r2SCAN+SOC gives substitutional Pt on the Fe site (PtFe) (next to 4 Al and 4 Fe) in triiron aluminide (No. 225) (16.7% Pt) a DOS within ~0.4 eV of E<sub>F</sub> of 0.635 states/eV per atom, a net spin magnetisation per cell of 12.48 μB, a maximum atom-resolved spin moment of 2.772 μB and a maximum absolute site-resolved orbital moment m<sub>orb</sub> of 0.056 μB.

DFT (r2SCAN) predicts that a neutral Mo vacancy defect (VMo) in MoIr<sub>5</sub>Al<sub>4</sub> (No. 123) (40-atom cell) has a DOS within ~0.4 eV of E<sub>F</sub> of 0.293 states/eV per atom.

DFT (PBEsol) gives MnFe6PtNi2 (P4mm) (remark: doubtful: it relaxed to a cell whose proportions differ from the given one's by over 8%) a DOS within ~0.4 eV of E<sub>F</sub> of 1.044 states/eV per atom, a spin polarization near E<sub>F</sub> of -15.96 %, a G<sub>Hill</sub> of 76.90 GPa, a Young's modulus (Voigt–Reuss–Hill average) of 204.2 GPa, a second-order elastic constant C<sub>11</sub> of 418.2 GPa and a second-order elastic constant C<sub>12</sub> of 44.06 GPa.

DFT (r2SCAN) predicts that a neutral Pt vacancy defect (VPt) in BaMg<sub>2</sub>PtSi (No. 107) (25-atom cell) (remark: doubtful: the average over energy may be far from the value at the Fermi level itself, and can even change the other way) has a DOS within ~0.4 eV of E<sub>F</sub> of 0.392 states/eV per atom.